Computed values

formula  symmetry  case  theory  remark  result
F⁻-mediated splitting of Ti(OH)F₂-OTi(OH)₃ (TiO₂ model cluster) at its Ti–O bond under aqueous conditions  -  extra explicit waters: 3, etchant: 1 M, path: new group binds to the metal first  ωB97M-V/C-PCM//B3LYP-D4  this method missed its lab check; the change with temperature is unreliable; the metal has fewer neighbors than in many solids, so may react far more easily than its film; the metal may hold too few waters; ωB97M-V's barriers on metals are below measured ones; forms with a further bridge, which can be much lower, were left out  common logarithm of the transition-state theory (TST) rate per bond per second in 1 molar etchant at 80 °C 4.8
Zn2SnO4  P4122  interstitial Cu  DD-RSH-CAM  -  shortest Cu–O separation, defect charge +3 1.93 Å; shortest Cu–O separation, defect charge +2 1.94 Å; shortest Cu–O separation, defect charge +1 1.82 Å
2H-phase MoTe₂ (P63/mmc) with 6.25% substitution of O for Te (dopant density 1.6×10²¹ cm⁻³)  -  bulk vdW solid, neutral dopant array, undoped-host lattice parameters from r2SCAN+rVV10, site point group 3m  r²SCAN+rVV10  not checked against measurements  ⟨d_NN⟩ around O 2.085 Å; off-centre displacement of oxygen 0.82 Å; average distance from the original host atom to its nearest neighbors before substitution 2.722 Å
c-indium oxide  -  Zr_{In}-Mg_{In} complex, ground-state configuration in each charge state  HSEsol  not checked against measurements  algebraically smallest eigenvalue of P_ij, the elastic dipole tensor, in the 0 charge state (positive if the crystal expands) -6.3 eV; intermediate eigenvalue of the elastic dipole tensor in charge state 0 (positive for lattice expansion) -5.7 eV; elastic dipole tensor, max. principal value (q = 0, > 0 for expansion) -5.1 eV
gaseous SbCl2(NHtBu)⁻  -  doublet, anion of: (tert-butylamido)dichloroantimony  ωB97X-D3(BJ)  -  Hirshfeld charge on Sb 0.21 e; least positive chlorine partial atomic charge (Hirshfeld) -0.49 e; maximum Hirshfeld partial charge among the Cl atoms -0.41 e; Hirshfeld charge of the NHtBu ligand -0.31 e; Hirshfeld spin population ρ_spin(Sb) 0.78; Hirshfeld spin density on each chlorine atom 0.04
W on Ti's site in amorphous Ti35Al15N50  -  mean over sites  PBEsol on r²SCAN geometries  not checked against measurements; a learned potential made the glass; some hops differ from the host atom's; sites were chosen for an easy hop of the host's atom  binding energy to a neighboring Ti vacancy (positive = attractive) 0.06 eV; vacancy-hop activation energy relative to Ti self-diffusion (migration barrier difference minus binding energy) 0.14 eV
beta-gallium oxide  -  Cl_{O}-Be_{Ga} complex, ground-state configuration in each charge state  DD-r²SCAN  the supercell may bias an open shell's anisotropy; not checked against measurements  change in formation energy per unit tensile biaxial strain in the (001) plane for charge state +1 with the Fermi level at the valence band maximum -12 meV/%; slope of defect formation energy vs. tensile strain, uniaxial stress along [100], charge +1, Fermi level at the valence band edge -10 meV/%
amorphous Nb2O5  -  reaction Nb-O + CH3OH → Nb-OCH3 + H-O of one molecule with one Nb-O bond, at one 3.39 Å bond picked for a low transition state, with the attacked Nb bonded to 5 O, and the leaving O to 2 Nb at angles of 113° and 134° to the bond  r²SCAN on r²SCAN+rVV10 geometries  barely checked against measurements; a learned potential made the glass; other bonds change too; probably about 0.2 eV too low, to judge by coupled cluster on molecules; the search is unsure in glasses with a metal; the attacked bond doesn't fully break  E_TS − E(lowest state of the molecule beside the bond) 0.28 eV